Computed values

| compound | symmetry | case | theory | remark | result |
|---|---|---|---|---|---|
| AgAuTi$_2$ | Pmm2, no. 25 | - | EAM (force field) | - | G$_{VRH}$ 30.00 GPa; VRH-averaged elastic modulus E 83.16 GPa; ν$_{VRH}$ 0.386; v$_L$ (polycrystal) 4.161 km/s; polycrystalline transverse sound velocity 1.792 km/s; Debye temperature from elastic wave velocities 230.8 K |
| FeSc$_2$Mg | P4/mmm, no. 123 | - | r2SCAN | doubtful: differences from other cells or methods may come from unequal k-meshes, smearings or other settings | G$_{VRH}$ 44.11 GPa; VRH-averaged elastic modulus E 109.6 GPa; C11 174.9 GPa; C12 19.95 GPa; C13 46.29 GPa; C33 84.92 GPa |
| Co$_3$Ta | I4/mmm, no. 139 | on the lattice of TaIr3 | MACE-MPA-0 (machine-learned potential) | - | G$_{VRH}$ 44.93 GPa; VRH-averaged elastic modulus E 112.2 GPa; C11 110.6 GPa; C12 50.42 GPa; C13 56.09 GPa; C33 124.5 GPa |
| CuAs$_2$O$_6$ | P$\bar{1}$, no. 2 | - | SevenNet-l3i5 (machine-learned potential) | - | G$_{VRH}$ 12.84 GPa; VRH-averaged elastic modulus E 32.42 GPa; ν$_{VRH}$ 0.262; v$_L$ (polycrystal) 3.282 km/s; polycrystalline transverse sound velocity 1.863 km/s; Debye temperature from elastic wave velocities 247.8 K |
| Bi$_3$La$_6$PTe$_2$ | C2/m, no. 12 | - | PET-MAD-S 1.6 (machine-learned potential) | - | G$_{VRH}$ 29.12 GPa; VRH-averaged elastic modulus E 72.34 GPa; ν$_{VRH}$ 0.242; v$_L$ (polycrystal) 3.492 km/s; polycrystalline transverse sound velocity 2.037 km/s; Debye temperature from elastic wave velocities 206.7 K |
| IrRhZnAl | P-43m | - | PET-OMAD-S (machine-learned potential) | - | G$_{VRH}$ 100.2 GPa; VRH-averaged elastic modulus E 259.0 GPa; highest phonon frequency at q = 0 for the cell used in the calculation 364.0 1/cm; total energy with respect to the F$\bar{4}$3m-ordered phase -2.759 meV per atom; ν$_{VRH}$ 0.292; v$_L$ (polycrystal) 5.294 km/s |
| AlGaZnSe$_3$Te | P1, no. 1 | - | SevenNet-l3i5 (machine-learned potential) | - | G$_{VRH}$ 18.75 GPa; VRH-averaged elastic modulus E 47.65 GPa; ν$_{VRH}$ 0.271; v$_L$ (polycrystal) 3.575 km/s; polycrystalline transverse sound velocity 2.004 km/s; Debye temperature from elastic wave velocities 222.0 K |
| WCr2PtN | P4/mmm | - | MACE-MPA-0 (machine-learned potential) | - | G$_{VRH}$ 127.0 GPa; VRH-averaged elastic modulus E 326.0 GPa; ν$_{VRH}$ 0.283; v$_L$ (polycrystal) 5.589 km/s; polycrystalline transverse sound velocity 3.075 km/s; Debye temperature from elastic wave velocities 442.2 K |
| Cr$_2$V$_2$C$_3$ | C2/m, no. 12 | - | MACE-MPA-0 (machine-learned potential) | - | G$_{VRH}$ 147.7 GPa; VRH-averaged elastic modulus E 372.6 GPa; ν$_{VRH}$ 0.261; v$_L$ (polycrystal) 8.687 km/s; polycrystalline transverse sound velocity 4.937 km/s; Debye temperature from elastic wave velocities 772.4 K |
| PbTi$_4$SiN$_2$ | P2/m, no. 10 | - | PET-OMAD-S (machine-learned potential) | - | G$_{VRH}$ 59.57 GPa; VRH-averaged elastic modulus E 157.5 GPa; ν$_{VRH}$ 0.322; v$_L$ (polycrystal) 5.708 km/s; polycrystalline transverse sound velocity 2.923 km/s; Debye temperature from elastic wave velocities 409.0 K |
| C$_2$H$_7$ClN$_4$O$_4$Te | P$\bar{1}$, no. 2 | - | MACE-MPA-0+D3(BJ) (machine-learned potential) | - | G$_{VRH}$ 7.01 GPa; VRH-averaged elastic modulus E 18.83 GPa; ν$_{VRH}$ 0.342 |
| GaNaAsH | P6$_3$mc, no. 186 | - | MACE-MPA-0 (machine-learned potential) | - | G$_{VRH}$ 18.80 GPa; VRH-averaged elastic modulus E 47.12 GPa; C11 73.57 GPa; C12 22.31 GPa; C13 17.87 GPa; C33 38.54 GPa |